## bare W(110), reaction HfCp(OMe)3 → Hf(C5H5)(OMe)2* + OMe* (HfCp(OMe)3 = (cyclopentadienyl)trimethoxohafnium) at a full inhibitor layer of butanethiol (bound by BuSH → C4H9S* + ½ H2; 6.1 per nm²), less one molecule per cell,, 1.48 nm² cell, gas at 10 Pa
transition-state theory on r2SCAN+rVV10 results
remark: not checked against measurements; from a constrained structure, not a true saddle; the inhibitors move aside, over an unknown barrier; the reference layer relaxed to a lower form; with estimated vibrations
log10 of the prefactor of the reaction from the adsorbed state in s⁻¹ at 250 °C: 8.2
log10 of the rate constant from the adsorbed state in s⁻¹ at 250 °C: -27.4

## clean TiN (100) facet, reaction Ru(EtCp)(NC4H4) → C11H12NRu* + H* (by C-H scission, on the surface's metal atoms; Ru(EtCp)(NC4H4) = (ethylcyclopentadienyl)(pyrrolyl)ruthenium) at a full inhibitor layer of aniline (bound by aniline → C6H6N* + ½ H2; 4.5 per nm²), less one molecule per cell,, 1.78 nm² cell, gas at 10 Pa
transition-state theory on optB88-vdW//r2SCAN+rVV10 results
remark: not checked against measurements; assumes that the H is carried off; other bonds change too; with estimated vibrations
log10(net TOF / s⁻¹) at 150 °C, without competing reactions: -3.5
log10(net TOF / s⁻¹) at 250 °C, without competing reactions: -3.0
log10(net TOF / s⁻¹) at 350 °C, without competing reactions: -2.6

## amorphous HfO₂ film surface with an areal OH density of 6.7/nm², reaction O-H* + CoCp(CO)2 → O-Co(CO)2* + CpH (CoCp(CO)2 = dicarbonyl(cyclopentadienyl)cobalt), 1.19 nm² cell, gas at 10 Pa
transition-state theory on rev-vdW-DF2//r2SCAN+rVV10 results
remark: this method missed its lab check on sticking probabilities; one patch of a glass that a learned potential made; other bonds change too; the saddle may be that of another motion; with estimated vibrations
log10(net TOF / s⁻¹) at 150 °C, without competing reactions: -13.7
log10(net TOF / s⁻¹) at 250 °C, without competing reactions: -11.2
log10(net TOF / s⁻¹) at 350 °C, without competing reactions: -9.5
log10(net TOF / s⁻¹) at 450 °C, without competing reactions: -8.3

## amorphous SiO₂ film surface with an areal OH density of 4.1/nm², reaction O-H* + Ru(EtCp)2 → O-Ru(EtCp)* + EtCpH (Ru(EtCp)2 = bis(ethylcyclopentadienyl)ruthenium) at a full inhibitor layer of (3-aminopropyl)triethoxysilane (bound by APTES + H* → SiC7H18NO2* + C2H6O; 1.4 per nm²), less one molecule per cell,, 1.45 nm² cell, gas at 10 Pa
transition-state theory on r2SCAN+rVV10 results
remark: not checked against measurements; one patch of a glass that a learned potential made; the slab has a lower form; with estimated vibrations
log10 of the attempt frequency for desorption of the volatile product in s⁻¹ at 250 °C: 20.5